First-principles data

We ran transition-state theory on HSE06-D3(BJ)//r²SCAN+rVV10 on the reaction MoF6 → MoF5* + F* at a full inhibitor layer of bis(dimethylamino)dimethylsilane (bound by SiMe2(NMe2)2 + H* → SiC4H12N* + C2H7N; 2.1 per nm²) on a-SiO$_{2}$ slab with 4.1 surface OH per nm² (1.45 nm² cell, gas at 10 Pa) (remark: not checked against measurements; a product has no bond to the surface, and might desorb; its electronic state is in doubt; one patch of a glass that a learned potential made; the product can fall back, so it assumes a further step that takes 1 s; the slab has a lower form; with estimated vibrations) and found that its log10 of the net turnover frequency in s⁻¹ at 250 °C, neglecting competing reactions is -14.5, its log10 of the net turnover frequency in s⁻¹ at 400 °C, neglecting competing reactions is -11.4 and its log10 of the net turnover frequency in s⁻¹ at 550 °C, neglecting competing reactions is -9.5.
When the reaction N-H* + Si2Cl6 → N-SiCl3* + SiHCl3 on amorphous Si$_{3}$N$_{4}$ with 4.3 NH$_{2}$ and 4.3 NH per 100 Å² of surface (1.16 nm² cell, gas at 10 Pa) is calculated with transition-state theory on rev-vdW-DF2//r²SCAN+rVV10 (remark: this method missed its lab check on sticking probabilities; a higher saddle may lie on the way; includes a surface proton's move; its edge-sharing tetrahedra may be unusually reactive; one patch of a glass that a learned potential made; the slab has a lower form; with estimated vibrations), the log10 of the net turnover frequency in s⁻¹ at 150 °C, neglecting competing reactions is 2.0, the log10 of the net turnover frequency in s⁻¹ at 250 °C, neglecting competing reactions is 1.3, the log10 of the net turnover frequency in s⁻¹ at 350 °C, neglecting competing reactions is 0.8 and the log10 of the net turnover frequency in s⁻¹ at 450 °C, neglecting competing reactions is 0.4.
We ran transition-state theory on r²SCAN+rVV10 on the reaction Ru(tmm)(CO)3 → Ru(tmm)(CO)2* + CO* (Ru(tmm)(CO)3 = tricarbonyl(trimethylenemethane)ruthenium) at a full inhibitor layer of methanesulfonic acid (bound by MeSO3H → CH3SO3* + ½ H2; 5.7 per nm²) on bare Ru(0001) (1.57 nm² cell, gas at 10 Pa) (remark: not checked against measurements; a structure isn't fully relaxed; an inhibitor lifts off the surface, over an unknown barrier; from a constrained structure, not a true saddle; includes a rearrangement of the surface; the final products' energy is unknown; the inhibitors move aside, over an unknown barrier; with estimated vibrations) and found that its log10 of the net turnover frequency in s⁻¹ at 150 °C, neglecting competing reactions is -54.9, its log10 of the net turnover frequency in s⁻¹ at 250 °C, neglecting competing reactions is -44.6 and its log10 of the net turnover frequency in s⁻¹ at 350 °C, neglecting competing reactions is -37.6.
We ran transition-state theory on rev-vdW-DF2//r²SCAN+rVV10 on the reaction HfCp(NMe2)3 → C11H22HfN3* + H* (by C-H scission; HfCp(NMe2)3 = (cyclopentadienyl)tris(dimethylamido)hafnium) at a full inhibitor layer of 1,3-dimethylimidazol-2-ylidene (bound by IMe → C5H7N2* + ½ H2; 3.4 per nm²), less one molecule per cell, on clean W(110) surface (1.48 nm² cell, gas at 10 Pa) (remark: not checked against measurements; assumes that the H is carried off; its electronic state is in doubt; with estimated vibrations) and found that its log10 of the net turnover frequency in s⁻¹ at 150 °C, neglecting competing reactions is -0.9, its log10 of the net turnover frequency in s⁻¹ at 250 °C, neglecting competing reactions is -2.1 and its log10 of the net turnover frequency in s⁻¹ at 350 °C, neglecting competing reactions is -2.9.
When the reaction Mo(CO)6 → Mo(CO)5* + CO at a full inhibitor layer of 1-octanethiol (bound by OctSH + OH* → C8H17S* + H2O; 4.5 per nm²) on amorphous Al2O3 with 7.2 OH per nm² (1.11 nm² cell, gas at 10 Pa) is calculated with transition-state theory on HSE06-D3(BJ)//r²SCAN+rVV10 (remark: not checked against measurements; from a constrained structure, not a true saddle; one patch of a glass that a learned potential made; the final products' energy is unknown; the slab has a lower form; with estimated vibrations), the log10 of the net turnover frequency in s⁻¹ at 150 °C, neglecting competing reactions is -50.7, the log10 of the net turnover frequency in s⁻¹ at 250 °C, neglecting competing reactions is -41.1 and the log10 of the net turnover frequency in s⁻¹ at 350 °C, neglecting competing reactions is -34.5.